Calculated properties

Q: What does r2SCAN+rVV10 give for an N atom (in C4H11NSi; bonded to 2 C and Si; accepting an H bond from O) of the adsorbed product of the step O-SiH2(NEt2)* + H → O-SiH(NEt2)* + H2 (earlier: SiH2(NEt2)2 binds at O-H and loses NEt2 as HNEt2) on α-cristobalite SiO2(101) with 4.9 single silanols per nm² (coverage 0.61 per nm²) (remark: the product may have lower forms)?
A: The bond length N-C is 1.48 Å, the bond length N-Si is 1.75 Å, the hydrogen-bond length from H to its acceptor (accepted from O) is 1.72 Å and the height above the adsorbate-free surface's top heavy atom is 1.8 Å.